the reaction Rh(MeCp)(chd)(g) + 12 HCOOH(g) → Rh(s) + C6H6(g) + 18 CO(g) + 21/2 H2(g) + 6 H2O(g) (chd: 1,3-cyclohexadiene) was studied in RPBE//rev-vdW-DF2 (remark: this method missed its lab check, putting depositions too far uphill), where its ΔE_el for the reaction equals 15.71 eV, its Gibbs free energy of reaction at 200 °C and 1 bar partial pressure of each gas equals -2.66 eV, its Gibbs free energy of reaction at 300 °C and 1 bar partial pressure of each gas equals -5.83 eV and its Gibbs free energy of reaction at 400 °C and 1 bar partial pressure of each gas equals -9.00 eV.

Within rev-vdW-DF2, the reaction MoI4(g) + 10/3 SiH3N(CH3)2(g) → MoSi2(s) + 4/3 SiI3N(CH3)2(g) + 2 CH3NCH2(g) + 6 H2(g) (remark: this method missed its lab check, putting depositions too far uphill) is found to have a ΔE_el for the reaction of -0.94 eV, a Gibbs free energy of reaction at 200 °C and 1 bar partial pressure of each gas of -3.96 eV, a Gibbs free energy of reaction at 300 °C and 1 bar partial pressure of each gas of -4.49 eV and a Gibbs free energy of reaction at 400 °C and 1 bar partial pressure of each gas of -5.02 eV.

Within RPBE//rev-vdW-DF2, the deposition of solid W from one WOF4(g) and 3 HCOOH(g), releasing 3 CO2(g), H2O(g) and 4 HF(g) (remark: this method missed its lab check, putting depositions too far uphill) is found to have a ΔE_el for the reaction of 1.73 eV, a Gibbs free energy of reaction at 200 °C and 1 bar partial pressure of each gas of -0.83 eV, a Gibbs free energy of reaction at 300 °C and 1 bar partial pressure of each gas of -1.34 eV and a Gibbs free energy of reaction at 400 °C and 1 bar partial pressure of each gas of -1.84 eV.

Within rev-vdW-DF2, the reaction Ni(EtCp)2(g) + 1/2 Si2H6(g) → NiSi(s) + 2 cyclo[C(CHCH3)CHCHCHCH](g) + 5/2 H2(g) (remark: this method missed its lab check, putting depositions too far uphill) is found to have a ΔE_el for the reaction of 0.17 eV, a Gibbs free energy of reaction at 200 °C and 1 bar partial pressure of each gas of -2.02 eV, a Gibbs free energy of reaction at 300 °C and 1 bar partial pressure of each gas of -2.40 eV and a Gibbs free energy of reaction at 400 °C and 1 bar partial pressure of each gas of -2.79 eV.

the reaction 6 [AlH(CH3)2]2(g) + 1/2 [ScCl3]2(g) → Al3Sc(s) + 6 Al(CH3)3(g) + 3 Al(CH3)2Cl(g) + 6 H2(g) was studied in r²SCAN+rVV10//rev-vdW-DF2 (remark: this method missed its lab check, putting depositions too far uphill), where its ΔE_el for the reaction equals 4.35 eV, its Gibbs free energy of reaction at 200 °C and 1 bar partial pressure of each gas equals -1.80 eV, its Gibbs free energy of reaction at 300 °C and 1 bar partial pressure of each gas equals -2.97 eV and its Gibbs free energy of reaction at 400 °C and 1 bar partial pressure of each gas equals -4.15 eV.

Within optB88-vdW//rev-vdW-DF2, the reaction HfCpCl3(g) + SiH4(g) → HfSi(s) + CpH(g) + 3 HCl(g) (remark: this method missed its lab check, putting depositions too far uphill) is found to have a ΔE_el for the reaction of 4.15 eV, a Gibbs free energy of reaction at 200 °C and 1 bar partial pressure of each gas of 2.96 eV, a Gibbs free energy of reaction at 300 °C and 1 bar partial pressure of each gas of 2.71 eV and a Gibbs free energy of reaction at 400 °C and 1 bar partial pressure of each gas of 2.46 eV.

Within r²SCAN+rVV10//rev-vdW-DF2, the reaction NiCp2(g) + 10 O2(g) → Ni(s) + 10 CO2(g) + 5 H2(g) (remark: this method missed its lab check, putting depositions too far uphill) is found to have a ΔE_el for the reaction of -40.50 eV, a Gibbs free energy of reaction at 200 °C and 1 bar partial pressure of each gas of -42.93 eV, a Gibbs free energy of reaction at 300 °C and 1 bar partial pressure of each gas of -43.32 eV and a Gibbs free energy of reaction at 400 °C and 1 bar partial pressure of each gas of -43.74 eV.

Within RPBE//rev-vdW-DF2, HfBr4(g) + 8 SiH2I2(g) → HfSi2(s) + 4 SiI4(g) + 2 SiBr2(g) + 8 H2(g) (remark: this method missed its lab check, putting depositions too far uphill) is found to have a ΔE_el for the reaction of 4.18 eV, a Gibbs free energy of reaction at 200 °C and 1 bar partial pressure of each gas of 1.78 eV, a Gibbs free energy of reaction at 300 °C and 1 bar partial pressure of each gas of 1.35 eV and a Gibbs free energy of reaction at 400 °C and 1 bar partial pressure of each gas of 0.91 eV.

the reaction Ti(N(CH3)2)3Cp(g) + 33/8 SiH2Cl2(g) → TiSi(s) + 2 SiHCl3(g) + 3 CH3NCH2(g) + 9/8 SiCl2(g) + 5/2 C2H4(g) + 17/8 H2(g) was studied in rev-vdW-DF2 (remark: this method missed its lab check, putting depositions too far uphill), where its ΔE_el for the reaction equals 5.59 eV, its Gibbs free energy of reaction at 200 °C and 1 bar partial pressure of each gas equals 1.24 eV, its Gibbs free energy of reaction at 300 °C and 1 bar partial pressure of each gas equals 0.42 eV and its Gibbs free energy of reaction at 400 °C and 1 bar partial pressure of each gas equals -0.41 eV.

the reaction of 5 Mo(N(CH3)2)4 with 3 SiH3CH3, both gaseous, to give solid Mo5Si3 plus 20 CH3NCH2, 13 H2 and 3 CH4 in the gas phase was studied in rev-vdW-DF2 (remark: this method missed its lab check, putting depositions too far uphill), where its ΔE_el for the reaction equals 11.74 eV, its Gibbs free energy of reaction at 200 °C and 1 bar partial pressure of each gas equals -10.42 eV, its Gibbs free energy of reaction at 300 °C and 1 bar partial pressure of each gas equals -14.34 eV and its Gibbs free energy of reaction at 400 °C and 1 bar partial pressure of each gas equals -18.29 eV.

Within rev-vdW-DF2, the reaction 2 Mo2N(s) + N2H4(g) → 4 MoN(s) + 2 H2(g) (remark: not checked against measurements) is found to have a ΔE_el for the reaction of -2.50 eV, a Gibbs free energy of reaction at 200 °C and 1 bar partial pressure of each gas of -3.19 eV, a Gibbs free energy of reaction at 300 °C and 1 bar partial pressure of each gas of -3.23 eV and a Gibbs free energy of reaction at 400 °C and 1 bar partial pressure of each gas of -3.28 eV.

Within RPBE//rev-vdW-DF2, the reaction Ru(Me-amd)2(CO)2(g) + HCHO(g) → Ru(s) + 2 C2H2(g) + 4 HCN(g) + 3 CO(g) + 6 H2(g) (Me-amd: N,N'-dimethylacetamidinate) (remark: this method missed its lab check, putting depositions too far uphill) is found to have a ΔE_el for the reaction of 12.42 eV, a Gibbs free energy of reaction at 200 °C and 1 bar partial pressure of each gas of 1.83 eV, a Gibbs free energy of reaction at 300 °C and 1 bar partial pressure of each gas of 0.01 eV and a Gibbs free energy of reaction at 400 °C and 1 bar partial pressure of each gas of -1.82 eV.

Within optB88-vdW//rev-vdW-DF2, the reaction 13/4 W(s) + Al(CH3)3(g) → 1/4 WAl4(s) + 3 WC(s) + 9/2 H2(g) (remark: this method missed its lab check, putting depositions too far uphill) is found to have a ΔE_el for the reaction of -0.28 eV, a Gibbs free energy of reaction at 200 °C and 1 bar partial pressure of each gas of -2.45 eV, a Gibbs free energy of reaction at 300 °C and 1 bar partial pressure of each gas of -2.74 eV and a Gibbs free energy of reaction at 400 °C and 1 bar partial pressure of each gas of -3.03 eV.

Within optB88-vdW//rev-vdW-DF2, the reaction 9 Cu(dmap)2(g) + 18 [Al(CH3)2Cl]2(g) → Cu9Al4(s) + 18 Al(dmap)Cl2(g) + 14 Al(CH3)3(g) + 30 CH3(g) (dmap: 1-dimethylamino-2-propoxide) (remark: this method missed its lab check, putting depositions too far uphill) is found to have a ΔE_el for the reaction of 31.43 eV, a Gibbs free energy of reaction at 200 °C and 1 bar partial pressure of each gas of 3.32 eV, a Gibbs free energy of reaction at 300 °C and 1 bar partial pressure of each gas of -1.85 eV and a Gibbs free energy of reaction at 400 °C and 1 bar partial pressure of each gas of -6.94 eV.

the reaction 2 NiCp2(g) + 3 Al(CH3)3(g) → Ni2Al3(s) + 69/14 CpH(g) + 61/14 CH4(g) was studied in optB88-vdW//rev-vdW-DF2 (remark: this method missed its lab check, putting depositions too far uphill), where its ΔE_el for the reaction equals -4.99 eV, its Gibbs free energy of reaction at 200 °C and 1 bar partial pressure of each gas equals -6.59 eV, its Gibbs free energy of reaction at 300 °C and 1 bar partial pressure of each gas equals -6.92 eV and its Gibbs free energy of reaction at 400 °C and 1 bar partial pressure of each gas equals -7.23 eV.

Within r²SCAN+rVV10//rev-vdW-DF2, the reaction ZrCl4(g) + 2 SiCl4(g) + 6 H2(g) → ZrSi2(s) + 12 HCl(g) (remark: this method missed its lab check, putting depositions too far uphill) is found to have a ΔE_el for the reaction of 10.04 eV, a Gibbs free energy of reaction at 200 °C and 1 bar partial pressure of each gas of 7.83 eV, a Gibbs free energy of reaction at 300 °C and 1 bar partial pressure of each gas of 7.36 eV and a Gibbs free energy of reaction at 400 °C and 1 bar partial pressure of each gas of 6.90 eV.

the reaction Zr(CH3O)(MeCp)2(CH3)(g) + 25/6 AlH3(N(CH3)3)(g) → ZrAl3(s) + 7/6 Al(MeCp)(g) + cyclo[C(CH2)CHCHCHCH](g) + 25/6 N(CH3)3(g) + CO(g) + 55/6 H2(g) was studied in r²SCAN+rVV10//rev-vdW-DF2 (remark: this method missed its lab check, putting depositions too far uphill), where its ΔE_el for the reaction equals 6.93 eV, its Gibbs free energy of reaction at 200 °C and 1 bar partial pressure of each gas equals -0.88 eV, its Gibbs free energy of reaction at 300 °C and 1 bar partial pressure of each gas equals -2.30 eV and its Gibbs free energy of reaction at 400 °C and 1 bar partial pressure of each gas equals -3.73 eV.

Within r²SCAN+rVV10//rev-vdW-DF2, Ti5Si3 deposition via 5 Ti(C6H6)2(g) + 12 SiHCl3(g) → Ti5Si3(s) + 10 C6H6(g) + 9 SiCl4(g) + 6 H2(g) (remark: this method missed its lab check, putting depositions too far uphill) is found to have a ΔE_el for the reaction of -5.54 eV, a Gibbs free energy of reaction at 200 °C and 1 bar partial pressure of each gas of -9.60 eV, a Gibbs free energy of reaction at 300 °C and 1 bar partial pressure of each gas of -10.41 eV and a Gibbs free energy of reaction at 400 °C and 1 bar partial pressure of each gas of -11.22 eV.

Within r²SCAN+rVV10//rev-vdW-DF2, the reaction 3 MoF6(g) + 7 SiH3CH3(g) → Mo3Si(s) + 6 SiF3CH3(g) + 21/2 H2(g) + CH3(g) (remark: this method missed its lab check, putting depositions too far uphill) is found to have a ΔE_el for the reaction of -21.10 eV, a Gibbs free energy of reaction at 200 °C and 1 bar partial pressure of each gas of -25.36 eV, a Gibbs free energy of reaction at 300 °C and 1 bar partial pressure of each gas of -26.17 eV and a Gibbs free energy of reaction at 400 °C and 1 bar partial pressure of each gas of -26.99 eV.

the reaction Cu(hfac)(vtms)(g) + 4 O2(g) + 5/3 NH3(g) → Cu(s) + vtms(g) + 5 CO2(g) + 5/6 N2(g) + 6 HF(g) (hfac: hexafluoroacetylacetonate, vtms: vinyltrimethylsilane, SiC5H12) was studied in rev-vdW-DF2 (remark: this method missed its lab check, putting depositions too far uphill), where its ΔE_el for the reaction equals -17.86 eV, its Gibbs free energy of reaction at 200 °C and 1 bar partial pressure of each gas equals -22.39 eV, its Gibbs free energy of reaction at 300 °C and 1 bar partial pressure of each gas equals -23.27 eV and its Gibbs free energy of reaction at 400 °C and 1 bar partial pressure of each gas equals -24.16 eV.

the reaction MoH2Cp2(g) + 10 O2(g) → Mo(s) + 10 CO2(g) + 6 H2(g) was studied in rev-vdW-DF2 (remark: this method missed its lab check, putting depositions too far uphill), where its ΔE_el for the reaction equals -40.46 eV, its Gibbs free energy of reaction at 200 °C and 1 bar partial pressure of each gas equals -43.71 eV, its Gibbs free energy of reaction at 300 °C and 1 bar partial pressure of each gas equals -44.26 eV and its Gibbs free energy of reaction at 400 °C and 1 bar partial pressure of each gas equals -44.83 eV.

Within r²SCAN+rVV10//rev-vdW-DF2, the reaction Co(tmeda)Cl2(g) + 2/7 (CH3)2NNH2(g) → Co(s) + 6/7 tmeda(g) + 1/7 CH3N(CH3)CHCHN(CH3)CH3(g) + 4/7 HCN(g) + 2 HCl(g) (tmeda: tetramethylethylenediamine) (remark: this method missed its lab check, putting depositions too far uphill) is found to have a ΔE_el for the reaction of 2.63 eV, a Gibbs free energy of reaction at 200 °C and 1 bar partial pressure of each gas of 0.75 eV, a Gibbs free energy of reaction at 300 °C and 1 bar partial pressure of each gas of 0.43 eV and a Gibbs free energy of reaction at 400 °C and 1 bar partial pressure of each gas of 0.10 eV.

Within rev-vdW-DF2, the reaction Cu(dmap)2(g) + [AlCl3]2(g) + 3 H2(g) → CuAl2(s) + Hdmap(g) + CH3N(CH3)CH2C(CH3)O(g) + 6 HCl(g) (Hdmap: 1-dimethylamino-2-propanol, dmap: 1-dimethylamino-2-propoxide) (remark: this method missed its lab check, putting depositions too far uphill) is found to have a ΔE_el for the reaction of 6.17 eV, a Gibbs free energy of reaction at 200 °C and 1 bar partial pressure of each gas of 3.58 eV, a Gibbs free energy of reaction at 300 °C and 1 bar partial pressure of each gas of 3.06 eV and a Gibbs free energy of reaction at 400 °C and 1 bar partial pressure of each gas of 2.54 eV.

Within r²SCAN+rVV10//rev-vdW-DF2, the reaction Pt(CH3)2(CO)2(g) + 1/2 CH3OH(g) → Pt(s) + 5/2 CO(g) + 2 CH4(g) (remark: this method missed its lab check, putting depositions too far uphill) is found to have a ΔE_el for the reaction of 0.03 eV, a Gibbs free energy of reaction at 200 °C and 1 bar partial pressure of each gas of -1.92 eV, a Gibbs free energy of reaction at 300 °C and 1 bar partial pressure of each gas of -2.29 eV and a Gibbs free energy of reaction at 400 °C and 1 bar partial pressure of each gas of -2.65 eV.